{"compound": "Rb3Pu2ZrSe6", "space_group": "No. 12", "method": "r²SCAN+rVV10", "saturation magnetization [T]": 0.35, "Fermi-level spin polarization [%]": 100}
{"compound": "C10H13Cl3N4Ni", "space_group": "No. 9", "method": "r²SCAN+rVV10", "saturation magnetization [T]": 0.069}
{"compound": "Li4Ti3V5O16", "space_group": "No. 1", "method": "r²SCAN+U", "saturation magnetization [T]": 0.37}
{"compound": "Mg6CrVO8", "space_group": "No. 123", "method": "r²SCAN+U", "saturation magnetization [T]": 0.076, "Fermi-level spin polarization [%]": 100}
{"compound": "Sc2TiNi9", "space_group": "P4/mmm", "method": "r2SCAN", "saturation magnetization [T]": 0.092, "Fermi-level spin polarization [%]": -82}
{"compound": "Y2CoNi3P4", "space_group": "No. 115", "method": "r2SCAN", "saturation magnetization [T]": 0.12, "Fermi-level spin polarization [%]": 36}
{"compound": "NiAlAm3S7", "space_group": "No. 173", "method": "r2SCAN", "saturation magnetization [T]": 0.82}
{"compound": "CoNi5Rh2", "space_group": "No. 139", "method": "r2SCAN", "saturation magnetization [T]": 0.97, "Fermi-level spin polarization [%]": -64}
{"compound": "Gd3MgPdCd2Ga2", "space_group": "No. 38", "method": "r2SCAN", "saturation magnetization [T]": 1.29, "Fermi-level spin polarization [%]": -27}
{"compound": "K4CuV5O15Cl", "space_group": "No. 75", "method": "r2SCAN", "saturation magnetization [T]": 0.027}
{"compound": "V5Cr4Co", "space_group": "P4/mmm", "method": "r2SCAN", "saturation magnetization [T]": 0.095, "Fermi-level spin polarization [%]": -70}
{"compound": "La21Cr8C12Sb7", "space_group": "No. 225", "method": "r2SCAN", "saturation magnetization [T]": 0.014, "Fermi-level spin polarization [%]": 27}